Computed values

Q: What does HSE06 on r2SCAN+rVV10 geometries give for a free-standing (100) film of 6 cation layers cut from antipolar orthorhombic (Pbca) HfO2 (indexed on a 10.0 × 5.2 × 5.0 Å cell, with 2 × (O added as a peroxide) on each face per 26 Å² cell) (remark: this method missed its lab check; the k-mesh can miss a band edge)?
A: The ionisation energy from the bulk band edge (face with the higher vacuum level) is 10.63 eV and the bulk-based ionization potential (IP) of the surface with lower E$_{vac}$ is 9.17 eV.

Q: What does HSE06 on r2SCAN+rVV10 geometries give for a free-standing (100) film of 6 cation layers cut from body-centred tetragonal (P42/mnm) AlN (indexing cell: 5.3 × 5.3 × 3.1 Å, adsorbates: none) (remark: this method missed its lab check; the k-mesh can miss a band edge)?
A: The bulk-referenced ionization potential (average of the two surfaces) is 6.68 eV.

Q: What does one-shot HSE06 on r2SCAN+rVV10 orbitals and geometries give for an unsupported (110) nanosheet comprising 6 cationic layers of t-ZrO$_2$ (P42/nmc) (2 adsorbed HCl per face per 26 Å² surface unit cell, indices based on a 3.6 × 3.6 × 5.2 Å unit cell) (remark: not checked against measurements; it may have no barrier to the lower form; sensitive to the arrangement of H; only metastable; the k-mesh can miss a band edge)?
A: The ionization energy averaged over both surfaces is 8.77 eV, the electron affinity referenced to the mean vacuum level of the two surfaces is 3.79 eV and the theoretical E$_{gap}$ (counting any surface states) is 4.97 eV.

Task: estimate the HSE06 on r2SCAN+rVV10 geometries result for a slab model of the orthorhombic Pca21 Hf$_{0.5}$Zr$_{0.5}$O$_2$ (100) surface (free-standing, 6 cation layers) (P ∥ c, alternating Hf/Zr planes, 2 HCl(ads)/26 Å² on each face) (remark: not checked against measurements; sensitive to the arrangement of H; the k-mesh can miss a band edge).
Answer: surface ionization energy at the positive end of the polarization 8.35 eV, VBM depth below the vacuum level of the negative polar face 8.59 eV, EA (positive polar face) 3.82 eV, electron affinity of the negative polar surface 4.07 eV and theoretical E$_{gap}$ (counting any surface states) 4.53 eV

Q: What does r2SCAN+rVV10 give for a free-standing (11$\bar{2}$0)-cut membrane of corundum-structured Ga$_2$O$_3$ (R$\bar{3}$c) comprising 4 cationic layers (indexing cell: 5.0 × 5.0 × 13.4 Å, adsorbates: none) (remark: not checked against measurements; it may have no barrier to the lower form; only metastable; the k-mesh can miss a band edge)?
A: The surface ionization potential on the side where the vacuum level lies higher is 7.44 eV, the IP (surface with the lower vacuum level) is 7.15 eV, the E$_{EA}$ on the high-vacuum-level side of the film is 5.31 eV, the electron affinity of the surface with the lower vacuum level is 5.02 eV and the theoretical E$_{gap}$ (counting any surface states) is 2.13 eV.

Task: estimate the one-shot HSE06 on r2SCAN+rVV10 orbitals and geometries result for a free-standing (110) film of 10 cation layers cut from rock salt (Fm-3m) MgO (at +2% biaxial strain, bare) (remark: not checked against measurements; the k-mesh can miss a band edge).
Answer: ionization energy averaged over both surfaces 5.81 eV, electron affinity referenced to the mean vacuum level of the two surfaces 2.19 eV and theoretical E$_{gap}$ (counting any surface states) 3.61 eV

Task: estimate the r2SCAN+rVV10 result for an unsupported 16-cation-layer slab model of the rutile (P42/mnm) TiO$_2$ (001) surface (zero adsorbate coverage) (remark: the same calculation in HSE06 missed its lab check; the k-mesh can miss a band edge).
Answer: bulk-referenced ionization potential (average of the two surfaces) 5.96 eV